DFT results

amorphous In-Ga-O with In:Ga = 1:1, O atom (bonded to 1 In and 2 Ga at 1.83 to 2.31 Å), defect-free, quenched sample 8
functional: r2SCAN
remark: such values missed their lab check; a learned potential made the glass
electric quadrupole coupling constant C_Q of the O-17 nucleus: 4.05 MHz
electric-field-gradient (EFG) asymmetry η: 0.39